First-principles data

According to r²SCAN, Ge6Se5 (C2/m) has a density of 5.526 g/cm^3, an average nearest-neighbor distance ⟨dNN⟩ of 2.639 Å, an a-axis lattice constant of 6.550 Å, a length of lattice vector b of 12.39 Å, a c-axis length of 6.679 Å and a ∠(a, c) of the conventional cell of 112.9 °.

At the r²SCAN level, L12 AgPt3 (ε_[110] = -0.5%, uniaxial) shows a density of 18.39 g/cm^3, an average nearest-neighbor distance ⟨dNN⟩ of 2.795 Å, a minimum first-shell coordination distance d_min of Ag of 2.795 Å, a distance from Ag to its farthest first-shell neighbor of 2.810 Å and a mean lateral strain ε_lat of 0.182 %.

At the PBEsol level, Al4Fe2Mn (R-3m) (remark: not the ground state) shows a density of 4.945 g/cm^3, an average nearest-neighbor distance ⟨dNN⟩ of 2.433 Å, an a-axis lattice constant of 4.132 Å, a c-axis length of 18.71 Å and an average distance from the Fe site to its 11 nearest neighbors of 2.569 Å.

At the HSE06+D3 level, Se (elemental selenium) (Cmcm) shows a density of 4.218 g/cm^3, an average nearest-neighbor distance ⟨dNN⟩ of 2.147 Å, an a-axis lattice constant of 10.21 Å, a length of lattice vector b of 5.828 Å, a c-axis length of 4.178 Å and an average distance from the Se site to its first coordination shell of 2.147 Å. In the lab, Se (α, blue, hexagonal, P3121) shows a density of 4.79 g/cm³ (293 K).

At the r²SCAN level, TiPd3Si5 (Imm2) shows a density of 5.776 g/cm^3, an average nearest-neighbor distance ⟨dNN⟩ of 2.488 Å, an a-axis lattice constant of 4.086 Å, a length of lattice vector b of 12.44 Å, a c-axis length of 5.741 Å and an average distance from the Ti site to its 10 nearest neighbors of 2.747 Å.

At the r²SCAN level, La2Ni9Sc (R-3m) shows a density of 8.217 g/cm^3, an average nearest-neighbor distance ⟨dNN⟩ of 2.524 Å, an a-axis lattice constant of 4.877 Å, a c-axis length of 25.05 Å and an average distance from the Sc site to its 20 nearest neighbors of 3.058 Å.

According to PBEsol, CuAu2Sb (Pmmm) has a density of 12.19 g/cm^3, an average nearest-neighbor distance ⟨dNN⟩ of 2.638 Å, an a-axis lattice constant of 3.845 Å, a length of lattice vector b of 3.888 Å, a c-axis length of 5.277 Å and an average distance from the Cu site to its 6 nearest neighbors of 2.702 Å.

According to r²SCAN, HfNi7 (P-6m2) has a density of 10.57 g/cm^3, an average nearest-neighbor distance ⟨dNN⟩ of 2.473 Å, an a-axis lattice constant of 5.096 Å, a c-axis length of 4.117 Å and an average distance from the Hf site to its 12 nearest neighbors of 2.566 Å.